detailed balance with unit sticking on rev-vdW-DF2 run on Al(CH3CH(CH2)CH3)I2 adsorbed on Al-terminated Al3Ti(110) (remark: this method missed its lab check on binding energies; an adsorbate has partly split; some starts fell apart, so it may be short-lived) finished: log10 of the desorption rate constant in s⁻¹ (200 °C) = -4.1, log10 of the desorption rate constant in s⁻¹ (300 °C) = -0.3, log10 of the desorption rate constant in s⁻¹ (400 °C) = 2.4
detailed balance with unit sticking on r2SCAN+rVV10//rev-vdW-DF2 run on AlH3 adsorbed on Mo(110) (remark: the same calculation in rev-vdW-DF2 missed its lab check on binding energies; some starts fell apart, so it may be short-lived) finished: log10 of the desorption rate constant in s⁻¹ (200 °C) = -20.7, log10 of the desorption rate constant in s⁻¹ (300 °C) = -14.3, log10 of the desorption rate constant in s⁻¹ (400 °C) = -9.9
detailed balance with unit sticking on RPBE//rev-vdW-DF2 run on NO_ads on copper (111) (remark: the same calculation in rev-vdW-DF2 missed its lab check on binding energies) finished: log10 of the desorption rate constant in s⁻¹ (200 °C) = 9.8, log10 of the desorption rate constant in s⁻¹ (300 °C) = 10.9, log10 of the desorption rate constant in s⁻¹ (400 °C) = 11.6
detailed balance with unit sticking on r2SCAN+rVV10//rev-vdW-DF2 run on dmbd adsorbed on Ru(10-15), dmbd: 2,3-dimethylbutadiene (remark: the same calculation in rev-vdW-DF2 missed its lab check on binding energies) finished: log10 of the desorption rate constant in s⁻¹ (200 °C) = -20.0, log10 of the desorption rate constant in s⁻¹ (300 °C) = -13.4, log10 of the desorption rate constant in s⁻¹ (400 °C) = -8.8
detailed balance with unit sticking on RPBE//rev-vdW-DF2 run on TiCl4 adsorbed on TiN(100) exposing both N and Ti atoms (remark: the same calculation in rev-vdW-DF2 missed its lab check on binding energies) finished: log10 of the desorption rate constant in s⁻¹ (200 °C) = -3.1, log10 of the desorption rate constant in s⁻¹ (300 °C) = 0.5, log10 of the desorption rate constant in s⁻¹ (400 °C) = 3.1
detailed balance with unit sticking on RPBE//rev-vdW-DF2 run on AlH2(N(CH3)2) adsorbed at the Al/Ni-terminated (110) face of NiAl (remark: the same calculation in rev-vdW-DF2 missed its lab check on binding energies) finished: log10 of the desorption rate constant in s⁻¹ (200 °C) = 4.1, log10 of the desorption rate constant in s⁻¹ (300 °C) = 6.5, log10 of the desorption rate constant in s⁻¹ (400 °C) = 8.2
detailed balance with unit sticking on rev-vdW-DF2 run on SiCl3N(CH3)2 adsorbed on Ni/Si-terminated NiSi(111) (remark: this method missed its lab check on binding energies) finished: log10 of the desorption rate constant in s⁻¹ (200 °C) = 11.6, log10 of the desorption rate constant in s⁻¹ (300 °C) = 12.7, log10 of the desorption rate constant in s⁻¹ (400 °C) = 13.5
detailed balance with unit sticking on rev-vdW-DF2 run on Rh(acac)(CO)2/Rh(211), acac: acetylacetonate (remark: this method missed its lab check on binding energies; some starts fell apart, so it may be short-lived) finished: log10 of the desorption rate constant in s⁻¹ (200 °C) = -25.6, log10 of the desorption rate constant in s⁻¹ (300 °C) = -18.0, log10 of the desorption rate constant in s⁻¹ (400 °C) = -12.7
detailed balance with unit sticking on rev-vdW-DF2 run on CH3CH2CH3 on Ni-terminated δ-Ni2Si(100), axes b < a < c (remark: this method missed its lab check on binding energies) finished: log10 of the desorption rate constant in s⁻¹ (200 °C) = 10.4, log10 of the desorption rate constant in s⁻¹ (300 °C) = 11.3, log10 of the desorption rate constant in s⁻¹ (400 °C) = 11.9
detailed balance with unit sticking on r2SCAN+rVV10//rev-vdW-DF2 run on cyclo[CH2CH2CH2CH2CH2] on the Al termination of θ-CuAl2(001) (remark: the same calculation in rev-vdW-DF2 missed its lab check on binding energies) finished: log10 of the desorption rate constant in s⁻¹ (200 °C) = 11.8, log10 of the desorption rate constant in s⁻¹ (300 °C) = 12.4, log10 of the desorption rate constant in s⁻¹ (400 °C) = 12.7
detailed balance with unit sticking on r2SCAN+rVV10//rev-vdW-DF2 run on HCN surface species on a NiSi2(111) slab with silicon termination (remark: the same calculation in rev-vdW-DF2 missed its lab check on binding energies) finished: log10 of the desorption rate constant in s⁻¹ (200 °C) = 8.0, log10 of the desorption rate constant in s⁻¹ (300 °C) = 9.5, log10 of the desorption rate constant in s⁻¹ (400 °C) = 10.6
detailed balance with unit sticking on optB88-vdW//rev-vdW-DF2 run on CH(SiI3)CHCHCHCH ring adsorbed on the silicon-terminated (10-11) face of hexagonal MoSi2 (remark: the same calculation in rev-vdW-DF2 missed its lab check on binding energies) finished: log10 of the desorption rate constant in s⁻¹ (200 °C) = 2.3, log10 of the desorption rate constant in s⁻¹ (300 °C) = 5.3, log10 of the desorption rate constant in s⁻¹ (400 °C) = 7.4